Relaxed structures from a DFT study of Mo at the Σ3 (112)[1-10] symmetric tilt grain boundary in fcc Rh

They can include metastable forms and reference structures, such as a clean host or a free molecule. Learned potentials proposed many of the starting structures, and made any amorphous part.

A bicrystal and its third vector (MoRh127), relaxed in r2SCAN:
128
Lattice="5.3749 6.5829 0.0021 -5.3749 6.5829 0.0021 0 0.0079 25.2471" pbc="T T T"
Rh 0.672 1.584 0.535
Rh -2.017 8.166 0.535
Rh 0.67 8.167 0.535
Rh 3.358 8.17 0.536
Rh -3.361 6.037 1.344
Rh -0.672 6.037 1.344
Rh 2.015 6.036 1.345
Rh 4.701 6.036 1.343
Rh -2.017 3.815 1.986
Rh 0.672 3.813 1.97
Rh -2.017 10.396 1.97
Rh 0.67 10.396 1.97
Rh -0.673 1.642 2.814
Rh -3.36 8.227 2.818
Rh -0.673 8.227 2.816
Rh 2.014 8.225 2.816
Rh -4.706 6.023 3.641
Rh -2.017 6.027 3.641
Rh 0.673 6.023 3.643
Rh 3.358 6.023 3.64
Rh -0.673 3.835 4.331
Rh 2.017 3.834 4.336
Rh -0.676 10.417 4.336
Rh 2.015 10.417 4.333
Rh 0.673 1.646 5.149
Rh 0.669 8.229 5.149
Rh -2.017 8.234 5.154
Rh 3.358 8.233 5.152
Rh -3.361 6.039 5.95
Rh -0.673 6.039 5.95
Rh 2.015 6.035 5.955
Rh 4.702 6.035 5.953
Rh 0.663 3.835 6.647
Rh 0.678 10.418 6.647
Rh -2.017 3.832 6.666
Rh -2.017 10.42 6.68
Rh -0.668 1.639 7.471
Rh -3.359 8.226 7.473
Rh -0.674 8.226 7.471
Rh 2.01 8.222 7.473
Rh -4.703 6.035 8.282
Rh -2.017 6.011 8.269
Rh 0.67 6.035 8.284
Rh 3.358 6.034 8.283
Rh -0.666 3.842 8.975
Rh 2.032 3.855 9.021
Rh -0.69 10.437 9.021
Rh 2.008 10.425 8.978
Rh 0.677 1.655 9.798
Rh -2.017 8.24 9.807
Rh 0.664 8.238 9.798
Rh 3.358 8.226 9.809
Rh -3.359 6.043 10.625
Rh -0.674 6.043 10.625
Rh 2.023 6.053 10.647
Rh 4.694 6.053 10.645
Rh -2.017 3.832 11.282
Rh 0.675 3.83 11.289
Mo -2.017 10.38 11.319
Rh 0.667 10.413 11.289
Rh -0.677 1.701 12.087
Rh -3.368 8.27 12.076
Rh -0.665 8.27 12.074
Rh 2.019 8.284 12.089
Rh -3.368 5.014 13.152
Rh -0.665 5.014 13.152
Rh 2.041 5.012 13.15
Rh -0.7 11.595 13.15
Rh -2.017 7.138 13.973
Rh 3.358 7.141 13.981
Rh -4.701 7.15 13.992
Rh 0.667 7.15 13.99
Rh -0.673 2.786 14.592
Rh 2.018 2.782 14.597
Rh -0.677 9.365 14.597
Rh 2.014 9.369 14.594
Rh 3.358 4.947 15.44
Rh -2.017 4.952 15.433
Rh 0.665 4.953 15.449
Rh 0.677 11.536 15.449
Rh -3.359 7.155 16.279
Rh -0.675 7.155 16.277
Rh 2.014 7.154 16.278
Rh 4.703 7.154 16.278
Rh -2.017 2.763 16.957
Rh 0.673 2.762 16.96
Rh -2.017 9.346 16.963
Rh 0.669 9.344 16.96
Rh -3.36 4.947 17.775
Rh -0.673 4.947 17.775
Rh 2.015 4.947 17.778
Rh -0.673 11.53 17.778
Rh -4.704 7.14 18.588
Rh -2.017 7.142 18.588
Rh 0.671 7.14 18.586
Rh 3.358 7.141 18.581
Rh -0.673 2.762 19.289
Rh 2.015 2.762 19.292
Rh -0.673 9.345 19.292
Rh 2.015 9.344 19.291
Rh -2.017 4.954 20.092
Rh 0.67 4.954 20.1
Rh 3.358 4.955 20.097
Rh 0.671 11.537 20.1
Rh -3.36 7.141 20.916
Rh -0.673 7.141 20.914
Rh 2.015 7.141 20.913
Rh 4.701 7.141 20.913
Rh -2.017 2.749 21.6
Rh 0.67 2.748 21.602
Rh -2.017 9.332 21.603
Rh 0.672 9.331 21.602
Rh -3.36 4.951 22.43
Rh -0.673 4.951 22.43
Rh 2.014 4.951 22.432
Rh -0.672 11.534 22.432
Rh -4.704 7.12 23.28
Rh -2.017 7.12 23.277
Rh 0.671 7.12 23.278
Rh 3.358 7.121 23.274
Rh -0.673 2.76 23.898
Rh 2.015 2.761 23.901
Rh -0.674 9.344 23.901
Rh 2.014 9.342 23.9
Rh -2.017 4.889 24.713
Rh 0.67 4.89 24.714
Rh 3.358 4.89 24.711
Rh 0.672 11.473 24.714

A bicrystal and its third vector (MoRh63), relaxed in r2SCAN:
64
Lattice="5.3749 0 0 2.6874 6.5829 0.0031 -0.0002 0.012 25.2532" pbc="T T T"
Rh 0.672 1.589 0.537
Rh 3.36 1.585 0.534
Rh 4.702 6.039 1.344
Rh 7.392 6.039 1.344
Rh 3.36 3.817 1.972
Rh 6.047 3.814 1.982
Rh 2.017 1.644 2.814
Rh 4.703 1.644 2.814
Rh 3.36 6.028 3.641
Rh 6.047 6.026 3.637
Rh 2.013 3.837 4.334
Rh 4.706 3.837 4.334
Rh 3.36 1.651 5.149
Rh 6.047 1.652 5.154
Rh 4.704 6.039 5.951
Rh 7.39 6.039 5.951
Rh 3.36 3.841 6.634
Rh 6.047 3.838 6.679
Rh 2.018 1.646 7.473
Rh 4.701 1.646 7.473
Rh 3.36 6.012 8.269
Rh 6.047 6.038 8.281
Rh 2.004 3.854 9.023
Rh 4.715 3.854 9.023
Rh 3.36 1.633 9.803
Rh 6.047 1.689 9.8
Rh 4.708 6.044 10.628
Rh 7.386 6.044 10.628
Rh 3.36 3.826 11.296
Mo 6.047 3.803 11.325
Rh 2.02 1.693 12.077
Rh 4.698 1.693 12.078
Rh 4.725 5.025 13.153
Rh 7.368 5.025 13.153
Rh 0.672 0.583 13.984
Rh 3.359 0.571 14.005
Rh 2.013 2.796 14.605
Rh 4.706 2.796 14.605
Rh 6.047 4.968 15.446
Rh 3.359 4.958 15.455
Rh 2.015 0.582 16.287
Rh 4.704 0.582 16.287
Rh 3.359 2.772 16.967
Rh 6.047 2.775 16.968
Rh 4.704 4.958 17.785
Rh 7.39 4.958 17.785
Rh 0.672 0.568 18.591
Rh 3.359 0.569 18.6
Rh 2.016 2.771 19.298
Rh 4.703 2.771 19.298
Rh 3.359 4.965 20.107
Rh 6.047 4.963 20.102
Rh 2.015 0.568 20.921
Rh 4.704 0.568 20.921
Rh 3.359 2.758 21.61
Rh 6.047 2.759 21.61
Rh 4.703 4.96 22.44
Rh 7.391 4.96 22.44
Rh 0.672 0.545 23.284
Rh 3.359 0.547 23.282
Rh 2.015 2.77 23.906
Rh 4.704 2.77 23.906
Rh 3.359 4.898 24.721
Rh 6.047 4.898 24.722
